Simulation summary

Task: estimate the r²SCAN+rVV10 result for Bi2MnO3F3 (Pc).
Answer: atomic volume 13.3 Å^3/atom